Calculated properties

YMg$_{5}$Pd intermetallic (Cmcm, #63)
functional: r2SCAN
elastic constant (C11): 68.2 GPa
elastic constant (C12): 45.7 GPa
elastic constant (C13): 50.0 GPa
elastic constant (C22): 85.5 GPa
elastic constant (C23): 32.9 GPa
elastic constant (C33): 64.3 GPa

Sc$_{3}$ZnIn$_{2}$ intermetallic (P4/mmm, #123)
functional: r2SCAN
remark: metallic, and in good metals electrons carry most of the heat
bulk over shear modulus: 1.91
longitudinal sound speed: 4.76 km/s
transverse sound speed: 2.64 km/s
mean sound speed: 2.95 km/s
Debye temperature: 318 K
minimum lattice thermal conductivity: 0.74 W/(m K)

ZrAu$_{2}$ intermetallic (P6/mmm, #191)
functional: r2SCAN
states at the Fermi level: 0.55 per eV per atom

C$_{10}$H$_{14}$N$_{8}$O$_{2}$ (P-1, #2)
functional: r2SCAN+rVV10
formation energy: -0.2 eV per atom